First-principles data

We ran r2SCAN on P substituting for C in Sc4GeC2Bi (P-6m2) (1 in 8) and found that its length of lattice vector a is 3.439 Å, its c is 14.26 Å, its average nearest-neighbor distance at the 6-coordinate dopant site is 2.487 Å and its relative change in volume per atom is 2.500 %.
When the neutral Zr vacancy in chromium titanium zirconium nitride (CrTi2ZrN4) (P4/mmm) (32-atom simulation cell) is calculated with r2SCAN (remark: doubtful), the net magnetic moment of the simulation cell (spin only) is 10.99 μ_B.
We ran r2SCAN on the (110) surface of La8Zn (I4/mmm) (22.6 Å film) and found that its average nearest-neighbor distance is 3.298 Å, its distance between the top and bottom atomic planes of the slab is 20.01 Å and its minimum distance between any two atoms is 3.078 Å.
When the (110) facet of Sc-Hf-In compound Sc2HfIn (P4/mmm) (film 4.6 angstroms in thickness) is calculated with PET-OMat-S (machine-learned potential), the specific surface energy is 1.06 J/m^2.
We ran r2SCANh on Sn substituting for Sb (site 3 of 4) in Na3InSb2 (P21/c) (1 in 16) (remark: doubtful) and found that its computed maximum gap around the Fermi energy is 0.375 eV and its computed electronic gap between occupied and empty levels is 0.375 eV.
We ran GAM on neutral interstitial N in ordered Ta0.125Nb0.875 (I4/mmm) (Ta-rich environment, 32 atoms per supercell) (remark: doubtful: it includes the strain energy of another functional's geometry) and found that its formation energy is -0.98 eV.
We ran PBEsol on the (110) surface of Hf3TaRh2 (P4/mmm) (6.9 Å film) and found that its vacuum work function is 4.25 eV.
We ran PBEsol on the neutral Cu vacancy in Zr-Au-Cu compound ZrAuCu4 (F-43m) (relative to the pure elements, supercell of 24 atoms) and found that its formation energy is 1.08 eV.
We ran PBEsol on the (001) facet of vanadium nickel germanide (VNiGe) (Pnma) (film 14.0 angstroms in thickness) and found that its DOS near EF (about ±0.2 eV) is 0.886 states/eV per atom.
We ran HISS on VTi3C3N (R3m) and found that its DOS near EF (about ±0.4 eV) is 0.232 states/eV per atom.
When neutral interstitial H in Mg2Cd2S3Se (Cmmm) (32-atom simulation cell) is calculated with PBEsol, the DOS near EF (about ±0.4 eV) is 0.053 states/eV per atom.
We ran r2SCAN+rVV10 on Sb incorporated on the Te sublattice (site 3 of 8) in tungsten molybdenum vanadium telluride (W2MoVTe8) (P3m1) (substituted fraction x = 1/24) and found that its energy of substitution is 1.09 eV.
We ran HLE17 on the (110) facet of potassium tantalum oxide (KTaO3) (C2/c) (film 7.8 angstroms in thickness) and found that its ionization potential is 6.53 eV.
We ran PBEsol+DMFT on Ru substituting for Fe in CaIrFeGe2 (I-4m2) (1 in 5) and found that its largest long-lived d-shell local moment in the paramagnetic state is 1.364 μ_B and its largest instantaneous d-shell magnetic moment is 2.110 μ_B.
When strontium palladium copper germanide (Sr2Pd4CuGe3) (P-4m2) is calculated with PBEsol (remark: doubtful: it relaxed to a cell whose proportions differ from the given one's by over 8%), the DOS near EF (about ±0.4 eV) is 0.533 states/eV per atom.
When the neutral Rh vacancy (site 4 of 4) in Ta-Mo-Rh compound Ta2MoRh9 (P4/mmm) (relative to the pure elements, supercell of 48 atoms) is calculated with BEEF-vdW (remark: doubtful: it includes the strain energy of another functional's geometry), the formation energy is 2.42 eV.